- SrMgIr$_2$Si in #129: DFT-r2SCAN field gradient Vzz (Sr) 2.72 ×10²¹ V/m², field gradient's asymmetry (Sr) 0.00, quadrupole coupling size (Sr) 20.0 MHz, highest NQR line (Sr) 3.34 MHz, field gradient Vzz (Mg) 0.26 ×10²¹ V/m², field gradient's asymmetry (Mg) 0.00
- PdAlO$_2$ in #166: DFT-r2SCAN resistivity times mean free path along worst axis 326 ×10⁻¹⁶ Ω m²
- CaYAu$_2$In$_4$ in #38: DFT-r2SCAN shear modulus 39.2 GPa, Young's modulus 100 GPa, Poisson ratio 0.28, density 8.81 g/cm³, hydrostatic bulk modulus 74.8 GPa, universal anisotropy index 0.74
- Ba$_3$Pd$_3$Sn in #63: DFT-r2SCAN electrons per atom (filled shells, Sn 5p) 3.4, band centre from the Fermi level (filled shells, Sn 5p) -2.02 eV
- GeS in P21/m: r²SCAN+rVV10 electron mass (normal to the bc plane) 0.15 m_e, electron mass (along b) 0.15 m_e, electron mass (along c) 1.1 m_e
- diiron nitride (Fe$_2$N) in #2: DFT-HSE06 calculated band gap 0.00 eV
- K$_2$CaZnP$_2$ in #72: r²SCAN+rVV10 hole mass (along a) 0.58 m_e, hole mass (along c) 2.0 m_e, hole mass (along b) 3.6 m_e
- Bi2 Ir1 Mg8 in C2/m, no. 12: DFT-r2SCAN mean Bader basin volume (Mg) 10.5 Å³, mean Bader basin volume (Ir) 60.9 Å³, mean Bader basin volume (Bi) 53.0 Å³
- Sr3Pt2Sn4 in C2/m: DFT-r2SCAN states at the Fermi level per eV per atom of its element (Sr 4d) 0.21, states at the Fermi level per eV per atom of its element (Pt 5d) 0.11, states at the Fermi level per eV per atom of its element (Sn 5s) 0.024, states at the Fermi level per eV per atom of its element (Sn 5p) 0.23
- AlNb$_3$(AsO$_4$)$_6$ in #146: DFT-r2SCAN electrons per atom (filled shells, Al 3p) 0.7, band centre from the valence band top (filled shells, Al 3p) -4.47 eV, electrons per atom (filled shells, Nb 4d) 2.5, band centre from the valence band top (filled shells, Nb 4d) -4.05 eV, electrons per atom (filled shells, As 4s) 0.5, band centre from the valence band top (filled shells, As 4s) -8.74 eV
- Sr3Cu in Cmcm: r²SCAN+rVV10 volume 40.6 Å³/atom
- Ta$_2$Be in #140: DFT-r2SCAN width of hyperbolic range 0.00 eV, mean interband ε2 from 800 to 2500 nm 36
- NaAlSeS in #9: DFT-r2SCAN electron density of states mass 0.28 m_e, effective density of conduction states at 300 K 3.6e+18 per cm³, distance to the next conduction band 0.43 eV, hole mass 1.8 m_e, hole density of states mass 3.6 m_e, effective density of valence states at 300 K 1.7e+20 per cm³
- TlV$_3$S$_5$ in #12: DFT-r2SCAN states at the Fermi level 0.16 per eV per atom
- CsAu2UI8 in C2/m: r²SCAN+rVV10 formation energy -0.73 eV/atom
- La$_2$IrAgC in #123: DFT-r2SCAN reflectance (450 nm) 49 %, reflectance (550 nm) 45 %, reflectance (633 nm) 57 %, reflectance (650 nm) 57 %